compound; case; method; remark; total ionisation cross section σ_ion for 70 eV electrons [Å²]; total ionisation cross section σ_ion for 100 eV electrons [Å²]; total ionisation cross section σ_ion for 200 eV electrons [Å²]; total ionisation cross section σ_ion for 500 eV electrons [Å²]; total ionisation cross section σ_ion for 1000 eV electrons [Å²]
gaseous SeH(SH); name: hydrido(sulfanyl)selenium; binary-encounter-Bethe (BEB) theory on Hartree-Fock orbitals with an ωB97M-V threshold; not checked against measurements; 8.57; 7.94; 5.86; 3.25; 1.92
gaseous AsH2; name: arsenic dihydride; binary-encounter-Bethe (BEB) theory on Hartree-Fock orbitals with an ωB97M-V threshold; not checked against measurements; 4.97; 4.53; 3.27; 1.78; 1.05
gaseous CuI2; name: copper diiodide; binary-encounter-Bethe (BEB) theory on Hartree-Fock orbitals with an ωB97M-V threshold; "not checked against measurements; its ionization threshold is unsure; Hartree-Fock's electronic state may differ from DFT's"; 12.4; 11.8; 9.34; 5.69; 3.55
gaseous Y(vinyl)Cl2; name: dichloro(vinyl)yttrium; binary-encounter-Bethe (BEB) theory on Hartree-Fock orbitals with an ωB97M-V threshold; "not checked against measurements; Hartree-Fock's electronic state may differ from DFT's"; 15.0; 14.4; 11.2; 6.49; 3.91
gaseous AsMe2(NCO); name: (isocyanato)dimethylarsine; binary-encounter-Bethe (BEB) theory on Hartree-Fock orbitals with an ωB97M-V threshold; not checked against measurements; 13.1; 12.9; 10.4; 6.15; 3.74
gaseous CH2=C=O; name: ketene; binary-encounter-Bethe (BEB) theory on Hartree-Fock orbitals with an ωB97M-V threshold; not checked against measurements; 5.14; 5.17; 4.29; 2.61; 1.61
gaseous SeH(OiPr); name: hydrido(isopropoxo)selenium; binary-encounter-Bethe (BEB) theory on Hartree-Fock orbitals with an ωB97M-V threshold; not checked against measurements; 13.5; 13.1; 10.4; 6.10; 3.69
gaseous Si(nPr)(OMe); name: methoxo(propyl)silicon; binary-encounter-Bethe (BEB) theory on Hartree-Fock orbitals with an ωB97M-V threshold; not checked against measurements; 15.8; 15.3; 12.1; 7.03; 4.25
gaseous WOI; name: iodooxotungsten; binary-encounter-Bethe (BEB) theory on Hartree-Fock orbitals with an ωB97M-V threshold; "not checked against measurements; Hartree-Fock's electronic state may differ from DFT's"; 10.7; 10.2; 7.94; 4.62; 2.79
gaseous RuCl(OH); name: chloro(hydroxo)ruthenium; binary-encounter-Bethe (BEB) theory on Hartree-Fock orbitals with an ωB97M-V threshold; "not checked against measurements; Hartree-Fock's electronic state may differ from DFT's"; 9.42; 9.36; 7.71; 4.68; 2.88
gaseous Y(NH2)3; name: triamidoyttrium; binary-encounter-Bethe (BEB) theory on Hartree-Fock orbitals with an ωB97M-V threshold; "not checked against measurements; Hartree-Fock's electronic state may differ from DFT's"; 12.6; 12.3; 9.83; 5.81; 3.53
gaseous TiCl2(OEt); name: dichloro(ethoxo)titanium; binary-encounter-Bethe (BEB) theory on Hartree-Fock orbitals with an ωB97M-V threshold; "not checked against measurements; Hartree-Fock's electronic state may differ from DFT's"; 16.2; 15.9; 12.7; 7.54; 4.59
gaseous BeBr; name: beryllium monobromide; binary-encounter-Bethe (BEB) theory on Hartree-Fock orbitals with an ωB97M-V threshold; not checked against measurements; 6.21; 5.69; 4.15; 2.29; 1.35
gaseous GeH3(NEt2); name: (diethylamino)germane; binary-encounter-Bethe (BEB) theory on Hartree-Fock orbitals with an ωB97M-V threshold; not checked against measurements; 17.3; 16.8; 13.1; 7.60; 4.58
gaseous FeF2(CO)4; name: tetracarbonyldifluoroiron; binary-encounter-Bethe (BEB) theory on Hartree-Fock orbitals with an ωB97M-V threshold; "not checked against measurements; Hartree-Fock's electronic state may differ from DFT's; a ground state's spin is unsure"; 13.5; 14.5; 13.3; 8.83; 5.64
gaseous ZnH(SiH3); name: hydrido(silyl)zinc; binary-encounter-Bethe (BEB) theory on Hartree-Fock orbitals with an ωB97M-V threshold; not checked against measurements; 7.91; 7.47; 5.86; 3.58; 2.25
gaseous Re(O)Me; name: methyloxorhenium; binary-encounter-Bethe (BEB) theory on Hartree-Fock orbitals with an ωB97M-V threshold; "not checked against measurements; Hartree-Fock's electronic state may differ from DFT's"; 9.29; 9.13; 7.41; 4.45; 2.72
gaseous In(CH2Ph)Cl2; name: (benzyl)dichloroindium; binary-encounter-Bethe (BEB) theory on Hartree-Fock orbitals with an ωB97M-V threshold; not checked against measurements; 24.1; 23.5; 18.7; 11.1; 6.77
gaseous chd; name: 1,3-cyclohexadiene; binary-encounter-Bethe (BEB) theory on Hartree-Fock orbitals with an ωB97M-V threshold; not checked against measurements; 13.9; 13.5; 10.6; 6.22; 3.76
gaseous AlMe3; name: trimethylaluminium (TMA); binary-encounter-Bethe (BEB) theory on Hartree-Fock orbitals with an ωB97M-V threshold; not checked against measurements; 12.5; 11.9; 9.15; 5.22; 3.12
gaseous RhBr3; name: rhodium tribromide; binary-encounter-Bethe (BEB) theory on Hartree-Fock orbitals with an ωB97M-V threshold; "not checked against measurements; Hartree-Fock's electronic state may differ from DFT's; a ground state's spin is unsure"; 16.8; 16.0; 12.3; 7.11; 4.28
gaseous BBr3(NCMe); name: (acetonitrile)tribromoboron; binary-encounter-Bethe (BEB) theory on Hartree-Fock orbitals with an ωB97M-V threshold; not checked against measurements; 20.0; 18.9; 14.4; 8.19; 4.90
gaseous MnCl(CO)3; name: tricarbonylchloromanganese; binary-encounter-Bethe (BEB) theory on Hartree-Fock orbitals with an ωB97M-V threshold; "not checked against measurements; its ionization threshold is unsure; Hartree-Fock's electronic state may differ from DFT's"; 12.5; 13.0; 11.4; 7.26; 4.56
gaseous As(SiH3); name: (silyl)arsenic; binary-encounter-Bethe (BEB) theory on Hartree-Fock orbitals with an ωB97M-V threshold; not checked against measurements; 8.69; 7.91; 5.70; 3.10; 1.82